We ran r²SCAN on Lu2ScFe2Si3 in Cmcm and found that its net magnetic moment μ is 0.00 μ_B/atom.

When InMoN$_{2}$ in C2/m (no spin) is calculated with r²SCAN, the formation energy from the elements is -0.28 eV/atom.